Within r2SCAN meta-GGA, Mn at the Σ5 (310)[001] symmetric tilt grain boundary in fcc Rh (one solute atom per 0.91 nm²) (remark: not checked against measurements) is found to have a solute energy at the fracture surface, left in place after cleavage, relative to substitutional solution in bulk Rh (negative = segregates) of -0.27 eV.